First-principles data

Crystal & Symmetry & Case & Theory & Electronic DOS in a window of about ±0.2 eV centered on the Fermi energy [states/eV per atom] & ⟨v$_{F}$⟩ [10⁵ m/s] & E(ε) − E(0) [meV per atom] & Axial stress under uniaxial loading (tensile positive) [GPa] \\
\hline
intermetallic ZrAgAl & P-6m2 & uniaxial [0001] strain of +0.75% & SOGGA & 0.691 & 3.617 & 0.033 & 0.590 \\